When a top Al atom (originally bonded to 6 F) carrying 2 H (the surface has 2 F fewer) on alpha-AlF₃ (011̄2), 6-fold coordinated site (1.92 nm² cell) is calculated with r2SCAN+rVV10, the net Bader charge on the Al atom is 2.54 e, the total ligand charge from Bader analysis is -1.51 e, the outward shift of the Al atom is 0.07 Å, the smallest bond length linking the aluminum atom to the surface is 1.85 Å and the number of remaining Al–surface bonds is 4.